Compound & Symmetry & System & Method & Electronic DOS in a window of about ±0.4 eV centered on the Fermi energy [states/eV per atom] \\
\hline
intermetallic Ti3Al & I4/mmm & point defect V_Ti^{0} (site 1 of 2), supercell size: 36 atoms & HISS & 0.671 \\